Calculated properties

r2SCAN ΔSCF on r2SCAN+rVV10 geometries predicts that a surface O atom (bonded to Ga, Zn and In, and to Ga of the adsorbate; 1.8 Å below the adsorbate-free surface's top heavy atom) beside reacted GaMe3 (split into C2H6Ga (on O) and CH3 (on Ga)) on pristine surface of amorphous InGaZnO₄ (coverage 0.86 per nm²) (remark: its lab check passed, but had no case like this; one small patch, and a learned potential made the glass; other products may be lower) has a core-level O 1s binding energy (from the vacuum level of the adsorbate-free surface, calibrated to one measured line) of 536.67 eV, a core-level O 1s binding-energy shift (relative to the substrate's own line) of 0.63 eV, an initial-state part of the O 1s shift (relative to the substrate's own line) of 0.68 eV and a final-state (screening) part of the O 1s shift (relative to the substrate's own line) of -0.05 eV.
transition-state theory on r2SCAN+rVV10 gives the reaction O-H* + Ru(PhEt)(Et-chd) → O-Ru(PhEt)(Et-chd·H)* (Ru(PhEt)(Et-chd) = (1-ethyl-1,4-cyclohexadiene)(ethylbenzene)ruthenium) at a full inhibitor layer of (dimethylamino)trimethylsilane (bound by SiMe3(NMe2) + H* → SiC3H9* + C2H7N; 0.7 per nm²) on methylated amorphous SiO2 (a model of SiOCH), with 2.8 Si-CH3 and 1.4 OH per nm² (1.45 nm² cell, gas at 10 Pa) (remark: not checked against measurements; a spectator ligand has slipped on or left its metal; one patch of a glass that a learned potential made; the slab may have a lower form; with estimated vibrations) a log10 of the reverse rate constant in s⁻¹ (250 °C) of -0.2.